Within rev-vdW-DF2, H2 on Al/Cu-terminated η2-CuAl(001) (axis setting b < c < a) (remark: this method missed its lab check) is found to have a ΔE_ads (negative for stable adsorption) of -0.05 eV.
Within r2SCAN+rVV10//rev-vdW-DF2, the surface reaction CH3CH2CH2_ads → CH3CH2CH_ads + H_ads on single-crystal Ir(100) (remark: the same calculation in rev-vdW-DF2 missed its lab check) is found to have an activation energy (E_a) relative to the adsorbed reactant state of 0.04 eV.
Within DFT (r2SCAN), argon trapped by the molybdenum vacancy in trimolybdenum silicide (Pm-3n, #223) (Ar coordination: 10 Mo + 4 Si) is found to have a QTAIM atomic charge q(Ar) of -0.30 e and an Ar Bader volume of 13.6 Å^3.
Al/H co-doped Hf0.5Zr0.5O2 (antipolar o-phase, Pbca, 3.12% Al on cation sites, 1.56% H on anion sites) (no applied stress, one SQS realization with cell contents Zr16Hf15AlO63H) was studied in r2SCAN+rVV10 (remark: not checked against measurements), where its shortest pseudocubic lattice parameter equals 5.003 angstrom, its intermediate edge length of the pseudocubic cell equals 5.049 angstrom and its longest pseudocubic lattice constant equals 5.224 angstrom.
a 6-atom Nb cluster on bare GaN(10-10) (unreacted with the surface) was studied in rev-vdW-DF2 (remark: the same calculation in r2SCAN+rVV10 missed its lab check; a larger cell may hold a lower, longer shape; rests on an intact structure that is metastable against reacting with the surface; the flat form isn't level), where its energy change on going from the flat-lying to the heaped or upright form equals 0.61 eV.
Within LAK with a full core hole on r2SCAN geometries, an O atom (neighbours Ga at 1.87 Å (which has 5 O), In at 2.03 Å (5 O), In at 2.03 Å (6 O)) in amorphous In-Ga-Zn oxide (In:Ga:Zn = 3:1:1) (defect-free, quenched sample 7, 1 eV broadening, energy scale calibrated to ZnO's measured peak) (remark: such values missed their lab check; a learned potential made the glass) is found to have an O K-edge absorption threshold (taken at a cross-section of 0.25 Mb) of 531.60 eV, a centroid energy of the O K-edge absorption spectrum between 528 and 548 eV of 538.86 eV, a X-ray absorption peak energy E_p (O K edge, 1st of 4 peaks) of 533.2 eV, a hν at the 2nd of 4 O K-edge absorption maxima of 537.3 eV, an O K-edge photoabsorption peak location (no. 3 of 4) of 539.3 eV and a position of the 4th of 4 absorption peaks at the O K edge of 546.5 eV.
Within hybrid DFT (HSE06), an O vacancy near the interface of monoclinic HfO2(001) on amorphous SiO2 (0.7 Å into the monoclinic HfO2 from interface 1) (remark: one site in one model; a metastable level; the defect moves or rebonds away from this site; this method missed its lab check) is found to have a height of the +2/+1 charge-state transition level above the valence band maximum of monoclinic HfO2 of 4.80 eV.
An O atom (neighbours Ga at 1.83 Å (which has 5 O), Zn at 1.92 Å (4 O), Zn at 1.93 Å (3 O); 2.93 Å from the defect) at an O vacancy (charge 0; the missing O was bonded to 1 Ga and 3 Zn; nearest metals Zn at 1.4 Å, Zn at 1.8 Å, Zn at 1.8 Å, Ga at 3.2 Å and Zn at 3.2 Å) in amorphous Ga-Zn oxide (Ga:Zn = 1:2) was studied in r2SCAN with a full core hole (remark: such values missed their lab check; a learned potential made the glass; includes a lasting rearrangement of the glass), where its O K-edge XAS onset shift vs. the same atom in the defect-free structure equals 0.42 eV and its O K-edge XAS centroid shift vs. the same atom in the defect-free structure equals 0.02 eV.
initially clean Au(111) after adsorption of 6.9 F atoms per nm² (lateral cell area of 0.87 nm²) was studied in r2SCAN+rVV10 (remark: a rebuilt layer, which a real surface needn't reach), where its initial-state mean Bader charge of the surface gold atoms that go on to bond 1 added F equals -0.03 e, its mean atoms-in-molecules (AIM) Bader charge after the modification for surface Au having 1 added F in its coordination shell equals 0.24 e, its average initial length of the Au–Au back bonds left unbroken by the modification, for surface Au atoms that bond to 1 added F equals 2.907 angstrom and its mean Au–Au back-bond length after modification, intact back bonds of surface Au bonded to 1 added F equals 2.880 angstrom.
The reaction SiCl4(g) → SiCl3* + Cl* (dissociative adsorption) at neighbouring atoms of two dimers in one row (bare Si and bare Si) on otherwise hydrogen-terminated Si(001) 2x1 surface (2.36 nm² slab cell) was studied in transition-state theory on r2SCAN+rVV10 (remark: this method missed its lab check on barriers), where its log₁₀ of the rate of crossing the barrier from the gas, per free site, in s⁻¹, at p = 1 Torr and T = 400 °C equals 0.8, its log₁₀ of the rate of crossing the barrier from the gas, per free site, in s⁻¹, at p = 1 Torr and T = 600 °C equals 1.2, its log₁₀ of the rate of crossing the barrier from the gas, per free site, in s⁻¹, at p = 1 Torr and T = 800 °C equals 1.4, its log₁₀ of the rate of crossing the barrier from the gas, per free site, in s⁻¹, at p = 1 Torr and T = 1000 °C equals 1.6, its log10 k_ads→TS (k in s⁻¹) at 400 °C equals 9.1 and its log10 k_ads→TS (k in s⁻¹) at 600 °C equals 9.9.
Within DFT (r2SCAN), an interstitial Ag atom (Ag(i)) in corundum (aluminium oxide) (net spin moment: 2 μB for charge +3, 1 μB for charge +2) (remark: the same atoms are lower as another defect; such values missed their lab check) is found to have an emission bandwidth at 0 K for electron capture by a center of charge +3 of 0.68 eV.
Within r2SCAN+rVV10, Re single atom on a free-standing 1H-MoSe2 monolayer with a single O-for-Se substitution in the top Se layer (adatom arriving from the upper side, at its relaxed position, 81-atom periodic layer) is found to have a highest occupied level relative to vacuum on the atom side of -4.96 eV and an absolute LUMO level on the vacuum scale, atom side of -4.27 eV.
Randomly placed Mo atoms on Zr sites in ZrN (Fm-3m) (12.0 per 100 lattice sites, or 24% of the Zr sites) was studied in r2SCAN on PBEsol geometries, where its estimated relative weight of Zr states in the Fermi-level PDOS equals 44 %, its estimated relative weight of N states in the Fermi-level PDOS equals 15 % and its estimated relative weight of Mo states in the Fermi-level PDOS equals 41 %.
Within harmonic transition-state theory on rev-vdW-DF2, Zr(CH3CH(CH2)CH3)Br3* -> ZrBr3* + CH3CH(CH2)CH3* on D023-ZrAl3(110), Al terminated (remark: this method missed its lab check on barriers) is found to have a 200 °C forward rate constant, log10(k/s⁻¹) of 8.5, a 300 °C forward rate constant, log10(k/s⁻¹) of 9.4, a 400 °C forward rate constant, log10(k/s⁻¹) of 10.0 and a log10 of the reverse reaction rate per site in s⁻¹ at unit coverages and 300 °C of 10.9.
The reaction O-H* + O-SiMe(OMe)2* → (O)2SiMe(OMe)* + MeOH (later ligand exchange; following O-H* + SiMe(OMe)3 → O-SiMe(OMe)2* + MeOH; the grafted Si is bonded to one O of the surface) on amorphous SiO2 with 4.1 OH per nm² (1.45 nm² cell) was studied in HSE06-D3(BJ)//r2SCAN+rVV10 with a CCSD(T) cluster correction (remark: r2SCAN+rVV10 missed its lab check on barriers; one patch of a glass that a learned potential made), where its activation energy equals 1.42 eV and its reverse energy barrier from the product state before desorption equals 1.08 eV.
An O atom (bonded to 3 In; 2.84 Å from the defect) at interstitial H (charge -1; as H on metal; nearest metals In at 1.8 Å, In at 2.2 Å, Zn at 2.4 Å, Ga at 3.1 Å and Ga at 3.3 Å) in amorphous InGaZnO4 was studied in HSE06 on r2SCAN geometries (remark: such values missed their lab check; a learned potential made the glass; usually not the lowest form at this charge; includes a lasting rearrangement of the glass), where its oxygen-17 quadrupolar coupling C_Q equals 4.34 MHz.
Within r2SCAN on r2SCAN+rVV10 geometries, a C atom (bonded to 2 H, C and S) of intact adsorbed BuSH on bare cubic TaN(100), distorted (coverage 0.65 per nm²) (remark: the thin slab distorts; the surface is metastable, as it has a lower form) is found to have a C Bader charge (ground state) of -0.06 e, a Bader charge on core-ionised C, counting the hole's positive charge of -1.05 e and a Bader electrons gained by the adsorbate upon core-hole creation (overestimates the charge transfer) of 0.76.
Within PBEsol + non-self-consistent spin-orbit coupling on rescaled r2SCAN geometries, a freestanding (100) thin film (t = 0.43 nm) of ditungsten nitride (I41/amd, #141) (2-layer slab at 300 K, current in the [010] direction) (remark: not checked against measurements) is found to have a ballistic conductance divided by width (G_b/W) of 5.18 G₀/nm, a conductance per unit cross-section in the ballistic limit of 0.938 ×10¹⁵ S/m², a ballistic G/A as a fraction of the bulk value of 1.05 and a conductivity relative to bulk at the same constant relaxation time of 0.983.
Within r2SCAN+rVV10, the reaction C2H5* → C2H5(g) (desorption of a radical) at a surface As adatom on otherwise clean InAs(111)B-2×2 (a neighbouring As bears nothing, 1.92 nm² cell) is found to have a d(As–C) before cleavage of 2.00 angstrom.
the reaction H2O2* → 2 OH* on Rh(111) precovered with 11.9 O per nm² (1.01 nm² cell) was studied in optB88-vdW//rev-vdW-DF2 (remark: the same calculation in rev-vdW-DF2 missed its lab check on clean surfaces' barriers), where its activation energy (E_a) relative to the adsorbed reactant state equals 0.39 eV and its reverse barrier height, E_b,rev, from products at infinite separation on the surface equals 1.52 eV.
An In atom (bonded to 6 O at 2.11 to 2.39 Å) in non-crystalline In-Ga oxide of metal composition In:Ga = 2:1 (undefected host, quenched structure no. 8) was studied in HSE06 on r2SCAN geometries (remark: such values missed their lab check, which had only other elements; a learned potential made the glass), where its indium-115 quadrupolar coupling C_Q equals -225 MHz.
The reaction Sn* + 4 F* + 2 SiBr4(g) → Sn vacancy + SnF2Br2(g) + 2 SiFBr3(g) at a top Sn atom (originally bonded to 5 O and 1 F) on fluorinated rutile SnO2(110), with 9.3 F per nm² (1.29 nm² cell) was studied in r2SCAN+rVV10 (remark: this method missed its lab check on which materials etch; sensitive to the slab's thickness), where its overall reaction energy per atom removed equals 3.69 eV.
the aqueous cleavage of the Si-C bond of SiF3-C2H5 (a cluster model of a low-k film, as made or after a plasma) by HF (3 further explicit waters, etchant at 1 mol/L, associative path) was studied in ωB97M-V/C-PCM//B3LYP-D4 (remark: this method missed its lab check), where its free energy of the pre-reaction complex with respect to the isolated reactants at 25 °C equals 38.6 kJ mol⁻¹, its Gibbs free energy of the first transition state (Si-F bond formation and H transfer) relative to the separated reactants at 25 °C equals 47.1 kJ mol⁻¹, its G(adduct intermediate) − G(separated reactants) at 25 °C equals 40.2 kJ mol⁻¹, its Gibbs energy of the second transition state relative to the separated reactants (Si-O forms, Si-C breaks and 2 H transfers, 25 °C) equals 144.8 kJ/mol and its relative Gibbs energy of the post-reaction complex (25 °C, separated reactants as zero) equals -61.6 kJ mol⁻¹.
Within PBEsol on r2SCAN+rVV10 geometries, a polar o-phase (Pca21) HfO2 (111) film with 6 layers of metal ions and vacuum on both sides (P ∥ c, 1 OH⁻ (positive face) and 1 H⁺ (negative face) per 45 Å² cell, with 2 Al in place of Hf and 1 missing O, dopants in the midplane layers) (remark: not checked against measurements; the doped film is only metastable; sensitive to the arrangement of H; its sign can depend on which middle layer the dopants took) is found to have a Δ[E_vac(+P face) − E_vac(−P face)] on doping of 0.14 eV.